We ran PBEsol on CaK2I4 [C2/m] (on the lattice of CaTl2I4) and found that its bulk modulus is 13 GPa.
When Co₂Pd₃Pt₃ [No. 69] is calculated with EAM (force field) (remark: not the ground state), the bulk modulus is 259 GPa.
We ran r²SCAN on MgSnBr6 [R-3] and found that its bulk modulus is 26 GPa.
When VCr₇ [No. 139] (6 GPa) is calculated with MACE-MPA-0 (machine-learned potential), the bulk modulus is 242 GPa.
We ran PET-OMat-S (machine-learned potential) on MgCd₂HgS₄ [No. 156] (cell parameters taken from MgCd₂HgSe₄) and found that its bulk modulus is 26 GPa.
When Ir₄SiGe [No. 31] is calculated with PBEsol, the bulk modulus is 294 GPa.
When Pb₂SnMgTe₄ [No. 166] is calculated with SevenNet-0 (machine-learned potential), the bulk modulus is 40 GPa.
We ran PET-OMat-S (machine-learned potential) on V5AlC2 [Immm] and found that its bulk modulus is 194 GPa.